## Fe6Ga (space group R-3m)
DFT-r2SCAN results
r²SCAN fraction of the positive part of CTE(300 K) compensated by modes with γi < 0: 0.00 %
r2SCAN full-QHA average linear CTE at 300 K: 13.1 ×10⁻⁶ K⁻¹
Eα² at 300 K (Young's modulus E, mean linear CTE α from r2SCAN): 28.3 J/(m³ K²)

## Nb2Ga3 (space group Fdd2)
DFT-r2SCAN results
Fermi velocity (RMS average): 4.09 10⁵ m/s
intraband plasma frequency for a-axis polarisation: 3.72 eV
plasma frequency along the b axis: 3.45 eV
plasma frequency for light polarized along c: 3.43 eV

## CaNb4O8 (space group Cm)
DFT-HSE06 results
ΔHf: -2.72 eV/atom

## Pd5BiSe2 (space group I4/mmm)
DFT-r2SCAN results
density: 9.46 g/cm³
decomposition energy (negative if stable): 39 meV per atom
cohesion energy: 3.76 eV/atom
density of states at the Fermi level: 0.45 per eV per atom